First-principles data

With r2SCAN+U, we obtain for ScCsCl3 (space group P6_3/mmc, No. 194) a magnetic moment of 0.00 μ_B/atom.
With DFT (r2SCAN), we obtain for ZnFe7As8 (space group Pbam, No. 55) (remark: the magnetic order is undecided) a magnetic moment of 0.45 μ_B/atom.
With DFT (r2SCAN), we obtain for BeNi3Co2 (space group P4/mmm, No. 123) (remark: the magnetic order is undecided) a magnetic moment of 0.00 μ_B/atom.
With r2SCAN+U, we obtain for FeCuK2O4 (space group R-3m, No. 166) (remark: the magnetic order is undecided) a magnetic moment of 0.38 μ_B/atom.
With r2SCAN+rVV10, we obtain for SnCdTl2Se4 (space group Cmcm, No. 63) a magnetic moment of 0.00 μ_B/atom.
Calculations on HgAuSI (space group P21/m) with r2SCAN+D4 yield a magnetic moment of 0.00 μ_B/atom.
With r2SCAN+U, we obtain for CoTlCs2F6 (space group Fm-3m, No. 225) a magnetic moment of 0.00 μ_B/atom.
Calculations on TaNbBi2 (space group P4mm) with DFT (PBE) yield a magnetic moment of 0.00 μ_B/atom.
Calculations on Sc2MgS4 thiospinel with r2SCAN+rVV10 yield a magnetic moment of 0.00 μ_B/atom.
Calculations on Ti2ScAgSe6 (space group P-31m, No. 162) with r2SCAN+D4 yield a magnetic moment of 0.00 μ_B/atom.
Calculations on PdCs2I4 (space group I4/mmm, No. 139) with DFT (r2SCAN) yield a magnetic moment of 0.00 μ_B/atom.
Calculations on LaY3Be2O8 (space group P-1) with DFT (r2SCAN) yield a magnetic moment of 0.00 μ_B/atom.